Calculated properties

With DFT-PBEsol, we obtain for Br$_5$ClIn$_2$Tl$_2$ (No. 1) (remark: doubtful) an orientationally averaged effective hole mass (harmonic average) of 0.905 m₀.
Calculations on L12 Ni$_3$Pt (No. 221) (-2% (110) biaxial strain) with MGGAC yield a DOS near E$_F$ (about ±0.2 eV) of 1.091 states/eV per atom, a ⟨v$_F$⟩ of 2.914 10⁵ m/s, a spin polarisation of the electronic states near the Fermi level of -73.67 % and a largest atomic spin magnetic moment of 0.864 μB.
Calculations on GdNaSe$_2$ (No. 166) (-1.6% (0001) biaxial strain) with PBEsol0 (remark: without LO-TO splitting) yield an ω$_{max}$(Γ) of 196 cm^-1.
Calculations on BeCd$_2$Se$_3$ (No. 156) with AM05 (remark: doubtful: it includes the strain energy of another functional's geometry) yield an E$_f$ of -0.54 eV atom⁻¹.
Calculations on 4H-germanium (No. 194) (-0.8% [11$\bar{2}$0] uniaxial strain) with Tersoff (force field) yield a lowest optical-branch frequency at the BZ center (negative for an imaginary mode) of 75.50 cm^-1.
Calculations on AsCu$_2$GaSe$_4$ (No. 121) with DFT (r2SCAN) (remark: doubtful: the gap is so narrow that the bands may be crossed or inverted) yield a computed energy band gap of 0.12 eV.
With PBEsol+DMFT, we obtain for CdPtRhZn (No. 47) a max. long-lived d moment (PM state) of 0.043 μB, an instantaneous d-shell moment (maximum over sites) of 1.055 μB and a quasi-particle mass in units of the bare band mass of 1.099.
Calculations on orthorhombic Sb2Se3 (Pnma) (-3% biaxial strain in the (010) plane) with optB88-vdW yield a computed smallest direct gap of 0.814 eV. Experiment gives unstrained Sb2Se3 (orthorhombic, Pnma) a smallest direct gap of 1.17 eV (298 K).
With DFT-PBEsol, we obtain for C$_2$GeSi$_2$Sn (No. 156) (remark: without LO-TO splitting) an ω$_{max}$(Γ) of 754 cm^-1.
With r2SCAN+rVV10, we obtain for Hf$_4$InRh (No. 123) (-1.2% (001) biaxial strain) a computed energy band gap of 0.00 eV.
With r2SCAN+D4, we obtain for AgBeAs (P63/mmc) an E$_f$ of 0.04 eV atom⁻¹.
Calculations on Co$_2$Cu$_7$Fe (No. 6) with PET-OMat-S (machine-learned potential) yield an isotropic shear modulus μ (Hill approximation) of 55.00 GPa, a VRH-averaged elastic modulus E of 147.1 GPa, a maximum zone-centre vibrational frequency of the computational cell of 278.1 cm^-1, a CoCu$_4$–CoFe$_4$ mixing energy (R$\bar{3}$m endmembers as reference) of 3.937 meV atom⁻¹, a Poisson's ratio (Hill) of 0.337 and a v$_L$ (polycrystal) of 5.028 km/s.